Simulation summary

Calculations on a substitutional S dopant next to a C interstitial defect in diamond cubic Si (net spin moment: 1 μB for charge +1, 0 μB for charge 0) with DD-r2SCAN + one-dimensional multiphonon theory with HSE06 coupling (remark: the same atoms are lower as another defect; from an extrapolated curve; such values missed their lab check badly, and real capture can be far faster) yield a hole-capture cross section of the 0 charge state at room temperature, direct multiphonon process of 1.5e-14 cm².
With DD-r2SCAN + one-dimensional multiphonon theory with HSE06 coupling, we obtain for a P-on-O substitution in Ga1 In1 O4 Zn1 [No. 10] (cation-ordered model, O sublattice site surrounded by 2 Ga + 2 Zn at 2.03 Å on average, spin moment 1 μB at charge 0 and 0 μB at charge -1, higher-energy local minimum at charge -1) (remark: one charge is never the lowest (negative U); such values missed their lab check badly, and real capture can be far faster) a direct MPE electron capture cross section at room temperature (initial charge 0) of 1.9e-15 cm².
Calculations on Ir on Si's site in 4H-SiC [P63mc] (on the hexagonal site of Si, net spin 1 μB at charge 0 and 2 μB at charge -1) with DD-r2SCAN + one-dimensional multiphonon theory with HSE06 coupling (remark: from an extrapolated curve; such values missed their lab check badly, and real capture can be far faster) yield a direct MPE electron capture cross section at room temperature (initial charge 0) of 8.1e-18 cm².
Calculations on Y on Hf's site in HfZrO4 [Pc] (net spin 1 μB at charge 0 and 0 μB at charge -1) with r2SCAN + one-dimensional multiphonon theory with HSE06 coupling (remark: the same atoms are lower as another defect; the host also self-traps holes; from an extrapolated curve; near or past the s-wave limit, so it only shows fast capture; such values missed their lab check badly, and real capture can be far faster) yield a hole-capture cross section of the -1 charge state at room temperature, direct multiphonon process of 3e-16 cm².
With DD-r2SCAN + one-dimensional multiphonon theory with HSE06 coupling, we obtain for a Fe-on-Ga substitution in beta-Ga2O3 [No. 12] (Ga site with 6 O ligands, mean bond length 2.00 Å, net spin moment 4 μB when the charge is +1 and 5 μB when it is 0) (remark: the spin is unsure; the carrier changes its orbital on the way; the host also self-traps holes; from an extrapolated curve; such values missed their lab check badly, and real capture can be far faster) a hole-capture cross section of the 0 charge state at room temperature, direct multiphonon process of 2.9e-15 cm².
With HSE06 + one-dimensional multiphonon theory, we obtain for a P-on-Al substitution in corundum (Al2O3) (net spin moment: 1 μB for charge +1, 0 μB for charge 0) (remark: one charge is never the lowest (negative U); such values missed their lab check badly, and real capture can be far faster) a hole-capture cross section of the 0 charge state at room temperature, direct multiphonon process of 1.9e-23 cm², a hole-capture cross section of the 0 charge state at 150 K, direct multiphonon process of 1e-23 cm², a hole-capture cross section of the 0 charge state at 450 K, direct multiphonon process of 9e-23 cm², a hole capture coefficient C_p at room temperature by direct multiphonon capture, initial charge state 0 of 1.5e-16 cm³/s and an apparent activation energy E_σ for hole capture at charge 0, from the cross-section near 300 K of 0.07 eV.
Calculations on a Te-on-O substitution in baddeleyite-type HfO2 (O site with Hf coordination number 4 and average bond distance 2.20 Å, supercell moment 1 μB for charge +3, 0 μB for charge +2, metastable atomic arrangement for charge +2) with HSE06 + one-dimensional multiphonon theory (remark: it has rearranged away from the named sites; one charge is never the lowest (negative U); other routes probably dominate; such values missed their lab check badly, and real capture can be far faster) yield a direct MPE electron capture cross section at room temperature (initial charge +3) of 5.2e-22 cm², a direct MPE electron capture cross section at 150 K (initial charge +3) of 2.3e-23 cm², a direct MPE electron capture cross section at 450 K (initial charge +3) of 9.3e-21 cm², a direct multiphonon rate coefficient for electron capture at room temperature into the defect with initial charge q = +3 of 4.9e-15 cm³/s and an apparent activation energy for thermally activated electron capture, from σ_n(T) near 300 K, capture at charge +3 of 0.17 eV.
Calculations on a Zn-on-Si substitution in sinoite (Si2N2O) (net spin moment: 1 μB for charge -1, 0 μB for charge -2) with r2SCAN + one-dimensional multiphonon theory with HSE06 coupling (remark: from an extrapolated curve; other routes probably dominate; such values missed their lab check badly, and real capture can be far faster) yield a hole-capture cross section of the -2 charge state at room temperature, direct multiphonon process of 2.3e-15 cm².
With r2SCAN + one-dimensional multiphonon theory with HSE06 coupling, we obtain for a Hf-on-Si substitution next to a H interstitial defect in α-quartz SiO2 (μ_tot(q = 0) = 1 μB, μ_tot(q = -1) = 0 μB, q = 0 in a metastable atomic configuration) (remark: one charge is never the lowest (negative U); one vibration describes it poorly; near or past the s-wave limit, so it only shows fast capture; depends on where the coupling is taken; such values missed their lab check badly, and real capture can be far faster) a direct MPE electron capture cross section at room temperature (initial charge 0) of 9.1e-14 cm².
Calculations on an O-on-N substitution in β-Si3N4 [No. 176] (N site with Si coordination number 3 and average bond distance 1.74 Å, supercell moment 1 μB for charge -2, 0 μB for charge -3, metastable atomic arrangement for charge -3) with DD-r2SCAN + one-dimensional multiphonon theory with HSE06 coupling (remark: it has rearranged away from the named sites; one charge is never the lowest (negative U); the repulsion is overstated; such values missed their lab check badly, and real capture can be far faster) yield a direct MPE electron capture cross section at room temperature (initial charge -2) of 3.8e-20 cm².
With HSE06 + one-dimensional multiphonon theory, we obtain for a Mn interstitial defect in diamond-cubic Ge [No. 227] (net spin moment: 5 μB for charge +2, 4 μB for charge +1) (remark: other routes probably dominate; such values missed their lab check badly, and real capture can be far faster) a hole-capture cross section of the +1 charge state at room temperature, direct multiphonon process of 1.2e-20 cm², a hole-capture cross section of the +1 charge state at 150 K, direct multiphonon process of 1.5e-23 cm², a hole-capture cross section of the +1 charge state at 450 K, direct multiphonon process of 4.2e-19 cm², a hole capture coefficient C_p at room temperature by direct multiphonon capture, initial charge state +1 of 2.3e-13 cm³/s and an apparent activation energy E_σ for hole capture at charge +1, from the cross-section near 300 K of 0.24 eV.
With HSE06 + one-dimensional multiphonon theory, we obtain for the O vacancy in monoclinic ZrO2 [No. 14] (O site with 4 Zr ligands, mean bond length 2.21 Å, net spin moment 0 μB when the charge is 0 and 1 μB when it is -1) (remark: from an extrapolated curve; near or past the s-wave limit, so it only shows fast capture; such values missed their lab check badly, and real capture can be far faster) a direct MPE electron capture cross section at room temperature (initial charge 0) of 6.5e-15 cm², a direct MPE electron capture cross section at 150 K (initial charge 0) of 8.1e-15 cm², a direct MPE electron capture cross section at 450 K (initial charge 0) of 5.9e-15 cm², a direct multiphonon rate coefficient for electron capture at room temperature into the defect with initial charge q = 0 of 4.3e-08 cm³/s and an apparent activation energy for thermally activated electron capture, from σ_n(T) near 300 K, capture at charge 0 of -0.01 eV.
With HSE06 + one-dimensional multiphonon theory, we obtain for a Mn-on-Ga substitution next to the Ga vacancy in hexagonal GaN (net spin moment: 2 μB for charge -1, 3 μB for charge -2) (remark: the spin is unsure; may be a broken-symmetry spin state; the carrier changes its orbital on the way; from an extrapolated curve; other routes probably dominate; such values missed their lab check badly, and real capture can be far faster) a direct MPE electron capture cross section at room temperature (initial charge -1) of 1.6e-21 cm², a direct MPE electron capture cross section at 150 K (initial charge -1) of 1.9e-22 cm², a direct MPE electron capture cross section at 450 K (initial charge -1) of 6.8e-21 cm², a direct multiphonon rate coefficient for electron capture at room temperature into the defect with initial charge q = -1 of 4.2e-14 cm³/s and an apparent activation energy for thermally activated electron capture, from σ_n(T) near 300 K, capture at charge -1 of 0.09 eV.
With HSE06 + one-dimensional multiphonon theory, we obtain for an Y-on-Si substitution in zinc-blende SiGe [No. 216] (alloy with ordered site occupancy, spin-only moment 1 μ_B at charge state 0, 0 μ_B at charge state -1) (remark: from an extrapolated curve; near or past the s-wave limit, so it only shows fast capture; such values missed their lab check badly, and real capture can be far faster) a hole-capture cross section of the -1 charge state at room temperature, direct multiphonon process of 3.1e-14 cm², a hole-capture cross section of the -1 charge state at 150 K, direct multiphonon process of 2.5e-14 cm², a hole-capture cross section of the -1 charge state at 450 K, direct multiphonon process of 2.8e-14 cm², a hole capture coefficient C_p at room temperature by direct multiphonon capture, initial charge state -1 of 5.4e-07 cm³/s and an apparent activation energy E_σ for hole capture at charge -1, from the cross-section near 300 K of 0.00 eV.
With HISS + one-dimensional multiphonon theory with HSE06 coupling, we obtain for a Cu-on-In substitution in bixbyite In2O3 [No. 206] (In site with 6 O ligands, mean bond length 2.18 Å, net spin moment 3 μB when the charge is +1 and 2 μB when it is 0) (remark: the spin is unsure; the carrier changes its orbital on the way; from an extrapolated curve; other routes probably dominate; such values missed their lab check badly, and real capture can be far faster) a direct MPE electron capture cross section at room temperature (initial charge +1) of 2.3e-22 cm².